r2SCAN gives a Si dangling bond (backed by two O and one Si) with Al in place of the Si near the interface of SiO2 on Si0.75Ge0.25(110) strained to Si (1.4 Å into the amorphous SiO2 from interface 1) (remark: one site in one model; not checked against measurements) a passivation reaction energy (negative if exothermic) exchanging atoms with fcc Al and Si (Fermi level at mid-gap of Si0.75Ge0.25) of -1.47 eV. RPBE//r²SCAN+rVV10 gives the reaction Cu* + 2 Cl* + 2 H2O(g) → Cu vacancy + Cu(OH)2(g) + 2 HCl(g) at a top Cu atom (originally bonded to 4 Cl) on CuCl2 surface with (001) orientation (1.67 nm² surface cell) (remark: r2SCAN+rVV10 missed its lab check on which materials etch; a lower magnetic state may exist; a structure isn't fully relaxed; its electronic state is in doubt) an overall reaction energy per atom removed of 2.75 eV. DD-r²SCAN gives a Zn vacancy next to a Se vacancy in cubic ZnSe (energetically preferred configuration in each charge state) (remark: not checked against measurements) a relaxation volume (charge -2, Fermi level at the valence band top) of -38.7 Å³, a relaxation volume (charge -2, Fermi level at the conduction band bottom) of -61.1 Å³, a slope of the formation energy with tensile biaxial strain in the (001) plane (charge -2, Fermi level at the valence band top) of 133 meV/%, a slope of the formation energy with tensile strain under uniaxial stress along [110] (charge -2, Fermi level at the valence band top, minimum over orientations) of 43 meV/% and a slope of the formation energy with tensile strain under uniaxial stress along [110] (charge -2, Fermi level at the valence band top, maximum over orientations) of 91 meV/%. r²SCAN+rVV10 predicts that the reaction SiH3(g) + Cl* → SiH3Cl(g) (abstraction by a radical) at a surface Sn atom next to Ge on Ge(001)-(2×1):Cl (2.56 nm² surface cell) (remark: not checked against measurements) has a reaction energy (from the separated reactants to the separated products) of -1.24 eV, a reaction energy (from the separated reactants to the adsorbed products, before desorption) of -1.53 eV and a desorption energy of the gaseous product of 0.29 eV. r2SCAN predicts that Fe on Ga's site next to Sn on Ga's site in β-Ga2O3 [C2/m] (in its lowest form at each charge) (remark: not checked against measurements) has a relaxation volume (charge 0) of 10.8 Å³. binary-encounter-Bethe (BEB) theory on G0W0 levels//ωB97X-D3(BJ) predicts that gaseous GaMe2(NiPr2) (name: (diisopropylamido)dimethylgallium) (remark: not checked against measurements) has a total electron-impact ionization cross section at 8 eV of 0.0140 Å², a total electron-impact ionization cross section at 10 eV of 0.405 Å², a total electron-impact ionization cross section at 12 eV of 1.23 Å², a total electron-impact ionization cross section at 15 eV of 4.19 Å², a total electron-impact ionization cross section at 20 eV of 11.1 Å² and a total electron-impact ionization cross section at 30 eV of 20.8 Å². ωB97M-V//r²SCAN+rVV10 gives the reaction Zr(C2H5)* + F* + C2H6(g) → Zr(C2H5)2* + HF(g) at a top Zr atom (originally bonded to 6 F) on amorphous ZrF4 (1.39 nm² cell) (remark: not checked against measurements; one site of one small amorphous model) a reaction energy of the ligand's uptake of 2.55 eV. r²SCAN+rVV10 predicts that Pca2₁ ZrO2 with Si on 3.12% and Ce on 3.12% of the cation sites (stress-free, Zr30SiCeO64 SQS supercell, one configuration) has a mean static permittivity (at fixed strain) of 28.4, a static permittivity along the long axis a (at fixed strain) of 23.1, a static permittivity along b (at fixed strain) of 32.3 and a static permittivity along the polar axis c (at fixed strain) of 29.7. r²SCAN with HSE06 band edges predicts that Pt in an interstitial position in HfZrO4 [P2_1] (ordered alloy) (remark: a lower state may be missing; spin-orbit coupling matters here, and is left out; less sure for a partly filled d or f shell; the host's gap may be too narrow; the guest may have taken a host atom's site) has a transition level above valence band (0/-2) of 3.67 eV and a transition level below conduction band (0/-2) of 2.04 eV. r2SCAN predicts that an O atom (bonded to 4 Zn; 3.42 Å from the defect) at interstitial H (charge -1; as a hydroxyl; nearest metals Zn at 2.2 Å, Zn at 2.3 Å, Zn at 2.4 Å, Zn at 2.4 Å and Zn at 2.5 Å) in amorphous indium-zinc oxide (1:5 In:Zn) (remark: such values missed their lab check; a learned potential made the glass; metals trap two of the electrons, and in HSE06 such forms are almost never as stable as charge +1; includes a lasting rearrangement of the glass) has a quadrupole coupling C_Q of ¹⁷O of 2.21 MHz and a field-gradient asymmetry η of 0.86. HSE06 predicts that an O vacancy near the interface of monoclinic HfO2(001) on amorphous SiO2 (6.2 Å into the amorphous SiO2 from interface 1) (remark: one site in one model; one charge is only metastable; includes a wider rearrangement of the stack; this method missed its lab check) has a transition level above valence band of monoclinic HfO2 (+2/+1) of 6.31 eV. PBEsol ΔSCF on r²SCAN+rVV10 geometries predicts that a C atom (in C9H17N2Zr; bonded to H, 2 C and Zr; one of 5 alike) of the adsorbed product of the step O-H* + ZrCp(NMe2)3 → O-Zr(C5H5)(NMe2)2* + HNMe2 on hydroxylated α-Al2O3(0001) (5.1 terminal OH/nm², 5.1 bridging OH/nm²) (adsorbate coverage of 0.73 per nm²) (remark: its lab check passed, but had no case like this; the product may have lower forms) has a core-level C 1s binding energy (from the vacuum level of the adsorbate-free surface, calibrated to one measured line) of 290.57 eV. PBEsol predicts that a Sn vacancy next to Ge incorporated on the Sn sublattice in rutile SnO2 (in the lowest-energy configuration along its migration path) (remark: depends on the cell's size; a rival form or path lies close; not checked against measurements) has a relaxation volume (charge -4, Fermi level at the valence band top) of 1.9 Å³ and a relaxation volume (charge -4, Fermi level at the conduction band bottom) of -32.5 Å³. rev-vdW-DF2//r²SCAN+rVV10 predicts that the etch step (*O)SiF3 + HF(g) + NH3(g) → *OH + NH3(g) + SiF4(g) (HF breaking the last Si-O back bond, with NH3 as the proton's relay; once the site has reacted with 2 HF) on a-SiO2 (1.4 free OH nm⁻²) (Si site with initial Si-F bond lengths of 1.56, 1.57 and 1.58 Å and Si-O of 1.59 Å, cleavage of the 1.59 Å bond, 1.45 nm² surface cell) (remark: r2SCAN+rVV10 missed its lab check on barriers; a barrierless path may exist; a higher saddle may lie on the way; one patch of a glass that a learned potential made; one site of one small amorphous model; the saddle covers only a later part of the step; the surface is metastable, as it has a lower form) has an activation barrier (from the start of the path) of 0.35 eV, a transition-state energy (relative to the separated reactants) of -1.09 eV and an overall barrier (largest rise from any state to a later one, desorption included) of 1.38 eV. HSE06 gives Mn incorporated on the Zr sublattice in monoclinic ZrO2 [P2_1/c] (charge -1, spin 2, about C1 symmetry, nucleus: Mn with 6 O at 1.89 to 2.28 Å, part of the defect and with the most spin) (remark: transition-metal guests' couplings missed their lab check; the orbital term is left out, and may be large) an isotropic ⁵⁵Mn hyperfine coupling a of -127 MHz and an axial ⁵⁵Mn hyperfine coupling b (A∥ = a + 2b) of 30.4 MHz. r²SCAN+rVV10 on rescaled rev-vdW-DF2 geometries predicts that Cl penetration into Cu(111) (Cl coverage 2.0 nm⁻², inward, lowest-energy surface site → lowest-energy site at 2.15–4.3 Å depth) (remark: not checked against measurements; a whole plane shifted sideways, so it may depend on the slab's size; the saddle leads to a state with a displaced host atom) has an overall barrier (without zero-point energy) of 5.42 eV.